Computed values

V3SnO8 (P2), neutral missing oxygen atom (site 3 of 4), supercell size: 24 atoms; BLYP; density of states N(E) averaged over approximately E_F ± 0.4 eV 0.425 states/eV per atom; spin polarization P close to the Fermi level 94.60 %; net magnetic moment of the simulation cell (spin only) 8 μB; largest atomic spin magnetic moment 1.797 μB
Cs2KInCl6 (Fm-3m), (110)-oriented surface, thickness t = 7.7 Å; PBEsol; ionization potential (IP) 6.5 eV
SrNi2P2 (I4/mmm), (100)-oriented surface, thickness t = 3.9 Å; HSE06; theoretical band gap 0.5 eV; vs experiment: bulk SrNi2P2 (phase not stated): band gap = 0 eV (a metal, no gap)
AuAgF6 (R-3); HLE17; absorption edge at α = 10 μm⁻¹ 0.604 eV; reflectance (589 nm) 46.05 %; refractive index n (λ = 589 nm) 1.114; extinction coefficient at 589 nm 1.947; refractive index n (λ = 193 nm) 0.653; extinction coefficient at 193 nm 0.037
LiAlSi2O6 (C222); MS1; theoretical max. energy gap near E_F 5.670 eV; theoretical highest occupied to lowest unoccupied eigenvalue gap 5.670 eV
CaFeNiAs2 (I-4m2), (100) surface, 6.0 Å film; r²SCAN (remark: not the ground state); density of states N(E) averaged over approximately E_F ± 0.2 eV 0.561 states/eV per atom; spin polarization P close to the Fermi level 3.60 %; largest atomic spin magnetic moment 2.813 μB
NbAgIn2 (P4/mmm), neutral niobium self-interstitial, 32-atom simulation cell, with respect to the elemental phases; optB88-vdW (remark: doubtful: it includes the strain energy of another functional's geometry); formation enthalpy 5.2 eV
dizirconium carbide (Zr2C) (P-3m1); r²SCAN; average volume per atom 17 Å³/atom
Cu2InSb (Pmc21); GAM (remark: doubtful: it relaxed to a cell whose proportions differ from the given one's by over 8%); E_f 0.1 eV/atom
Rb2NaMnH6 (P-3m1); HSE06 (remark: doubtful: the result may have an error that comes from the set-up or the analysis); largest atomic spin magnetic moment 1.771 μB
Mo2Ru3Ni (P-6m2), (11-20)-oriented surface, thickness t = 8.2 Å; LDA (remark: doubtful: it includes the strain energy of another functional's geometry); E_surf 3.2 J m⁻²
RhCo3Sb12 (R-3), lead substitutional on antimony (next to 1 Co, 1 Rh and 2 Sb), 1 in every 24 substituted; PBEsol (remark: doubtful); ΔE_sub 0.9 eV
Sc3InC (R-3m); r²SCAN; cell parameter a 6.424 Å; length of lattice vector c 7.869 Å
Pd2Sn (P-62m), neutral missing palladium atom (13-fold site), in the tin-rich limit, using a cell of 27 atoms; MACE-MPA-0 (machine-learned potential); formation enthalpy 0.3 eV
Y3ScO6 (R-3), potassium substitutional on scandium (site 1 of 2), 1 in every 4 substituted; PBEsol; net magnetic moment of the simulation cell (spin only) 2 μB; largest atomic spin magnetic moment 0.192 μB
Sc2FeAl4Ge2 (I4/mmm); EV93; theoretical band gap 0.0 eV
Ti4Pt4GeSi3 (I-42m), lead substitutional on silicon (site 2 of 2), 1 in every 6 substituted; LDA+SOC; theoretical max. energy gap near E_F 0.703 eV; theoretical highest occupied to lowest unoccupied eigenvalue gap 0.703 eV
Gd2Ti2O7 (Fd-3m), Lu substituting for Gd, 1 in 8; PBEsol; cell parameter a 10.11 Å; average nearest-neighbor distance at the 2-coordinate dopant site 2.125 Å; relative change in volume per atom -0.583 %
Hf3C2O (C2/m), (100) surface, 4.9 Å film; v2-sregTM; density of states N(E) averaged over approximately E_F ± 0.2 eV 0.542 states/eV per atom
Hf5ZrZn2P2 (Cm); PBEsol; density of states N(E) averaged over approximately E_F ± 0.4 eV 0.681 states/eV per atom; enthalpy of mixing ΔH_mix from the Cmcm end members Zr3ZnP and Hf3ZnP 0.748 meV atom⁻¹
CaW2B6 (Immm), C substituting for B (8-fold site), 1 in 18; HSE06; density of states N(E) averaged over approximately E_F ± 0.4 eV 0.183 states/eV per atom
AgHS (Ama2), (110)-oriented surface, thickness t = 8.6 Å; HSE06; ionization potential (IP) 6.1 eV
ZrCrB (P4/nmm), (001)-oriented surface, thickness t = 13.4 Å; rev-vdW-DF2; WF 3.8 eV
ScAgGa (P-62m); MACE-MPA-0 (machine-learned potential); lowest ω_opt(Γ) (< 0 if imaginary) 61.88 cm^-1